## Y-Ag-Cu compound Y5AgCu2 (I4/mcm), neutral Cu vacancy (V_Cu), relative to the pure elements, supercell of 32 atoms
r²SCAN results
formation enthalpy: 1.09 eV

## gunningite (H2ZnSO5), neutral Zn antisite on the S site (Zn_S), relative to the pure elements, supercell of 36 atoms
optB88-vdW results
remark: doubtful: it includes the strain energy of another functional's geometry
formation enthalpy: 7.74 eV

## As5 Ga1 In5 Sb1 (Cm), neutral As interstitial (As_i), relative to the pure elements, supercell of 36 atoms
r2SCAN+rVV10 results
remark: doubtful: it includes the strain energy of another functional's geometry
formation enthalpy: 2.26 eV

## cerium copper germanide CeCuGe (P63/mmc), neutral Ce vacancy (V_Ce), relative to the pure elements, supercell of 24 atoms
GGA-PBEsol results
formation enthalpy: 3.38 eV

## C3 O1 Ti4 (Cmmm), neutral C vacancy (V_C) (site 2 of 2), relative to the pure elements, supercell of 32 atoms
GGA-PBEsol results
formation enthalpy: 0.87 eV

## Pt-Ni-Cu compound Pt3NiCu4 (Amm2), neutral Cu vacancy (V_Cu) (next to 7 Cu, 1 Ni and 4 Pt), relative to the pure elements, supercell of 32 atoms
MACE-MPA-0 (machine-learned potential) results
formation enthalpy: 1.31 eV

## Ag-Al-Sn compound Ag9Al2Sn (P4/mmm), neutral Ag vacancy (V_Ag) (site 2 of 4), relative to the pure elements, supercell of 24 atoms
r²SCAN results
formation enthalpy: 0.81 eV

## ScHf3N2 (P-3m1), neutral H interstitial, 36-atom cell, from the pure elements
GGA-PBEsol results
formation enthalpy: -1.20 eV

## CaAg5In (I-4m2), neutral In vacancy, 28-atom cell, from the pure elements
PET-OMat-S (machine-learned potential) results
formation enthalpy: 1.43 eV

## ScAuOSe (P21), neutral Se-on-Au antisite (6-fold site), 32-atom cell, from the pure elements
MS-B86bl results
remark: doubtful: it includes the strain energy of another functional's geometry
formation enthalpy: 0.46 eV

## As2 Sc6 Se1 Te3 (C2/m), neutral Se antisite on the As site (Se_As), relative to the pure elements, supercell of 36 atoms
OFR2 results
remark: doubtful: it includes the strain energy of another functional's geometry
formation enthalpy: -0.18 eV

## Al6 As4 Ga1 P3 (P-1), neutral Ga antisite on the Al site (Ga_Al) (next to 1 As and 5 P), relative to the pure elements, supercell of 28 atoms
GGA-PBEsol results
formation enthalpy: 0.57 eV